Q: What does M06-HF give for MgZn2Se3 [P3m1]?
A: The calculated energy gap is 7.70 eV.